Within r²SCAN, Y3Ca (P-6m2) is found to have a real part of the dielectric constant at a wavelength of 633 nm of -3.0 and a dielectric loss factor ε″ at 633 nm wavelength of 18.
Within r²SCAN, Cu4MgY (F-43m) is found to have an imaginary part of the interband dielectric function at 0.5 eV of 86, an imaginary part of the interband dielectric function at 0.75 eV of 65, an imaginary part of the interband dielectric function at 1 eV of 40, an imaginary part of the interband dielectric function at 1.25 eV of 42, an imaginary part of the interband dielectric function at 1.5 eV of 31 and an imaginary part of the interband dielectric function at 2 eV of 13.
Au3Cu4Ge (P4/mmm) was studied in r²SCAN, where its DOS at E_F equals 0.29 per eV per atom.
Within r²SCAN, La2CoGe3 (Fmmm) is found to have an orbital-resolved DOS at E_F for La 5d (eV⁻¹ per La atom) of 0.27, an orbital-resolved DOS at E_F for La 4f (eV⁻¹ per La atom) of 0.024, an orbital-resolved DOS at E_F for Co 3d (eV⁻¹ per Co atom) of 0.38, an orbital-resolved DOS at E_F for Ge 4s (eV⁻¹ per Ge atom) of 0.002 and an orbital-resolved DOS at E_F for Ge 4p (eV⁻¹ per Ge atom) of 0.068.
Within r2SCAN shifted to the HSE06 gap, ZnAl2S4 (Fd-3m) is found to have a static index of refraction (electronic only) of 2.40, an ε_∞ of 5.74, a n(589 nm) of 2.48, a reciprocal dispersive power of 23, an energy at which direct absorption first reaches 1 per micrometre of 3.65 eV and a computed absorption onset relative to the band gap of 0.21 eV.
Within r2SCAN + spin-orbit coupling, C16H14O6Zn (P21) is found to have a bandgap (r2SCAN, SOC included) of 2.81 eV.
Ta3PaO10 (Fddd) was studied in r²SCAN, where its cell volume per atom equals 13.6 A^3/atom.
C6H16FeN2O6P2 (P-1) was studied in r2SCAN + spin-orbit coupling, where its magnitude of the valence-band spin splitting equals 0.00 meV, its VB spin-splitting coefficient α equals 0.00 eV Å, its conduction-band spin splitting equals 0.00 meV and its SOC-induced spin-splitting parameter α (conduction band) equals 0.00 eV Å.
AgRuY2 (P4/mmm) was studied in r²SCAN, where its main component V_zz of the EFG tensor at Ag equals 1.81 ×10²¹ V/m² and its electric field gradient asymmetry η at the silver nucleus equals 0.00.
Within r²SCAN, BiAuMg4 (P4/mmm) is found to have a spectral position of the reflectivity minimum of 630 nm and a dip reflectivity R_dip of 37 %.
CsTlHgCl4 (P21/m) was studied in r2SCAN+rVV10, where its computed direct band gap equals 3.24 eV and its computed energy gap including spin-orbit interaction equals 3.11 eV.
Within r2SCAN+U, FeNa3O3 (P21/c) is found to have an electron effective mass at 13° from the c axis of 0.55 m_0, an electron eff. mass (13° off the (100) normal) of 0.57 m_0 and an electron effective mass along the b axis of 0.58 m_0.
Within r2SCAN+rVV10, NbHfSe4 (P2/m) is found to have a ρλ figure of merit along the worst transport axis of 177 ×10⁻¹⁶ Ω m².
Within r2SCAN+rVV10, NpScCl6 (C2/m) is found to have a magnetization M of 0.50 μB per atom.
Pt2Pd3Fe3 (Cmmm) was studied in r²SCAN, where its magnetization M equals 1.48 μB per atom.
Within r²SCAN, Zn2LaLiH8 (P-3) is found to have a ΔE_f of -0.28 eV per atom.